Crystal	Symmetry	System	Theory	Surface energy [J/m²]
RhAl$_8$(110) surface	I4/mmm	11.9 Å slab	r2SCAN+SOC	1.14
TiTaCo$_2$(110) surface	P4/mmm	6.0 Å slab	r2SCAN	2.44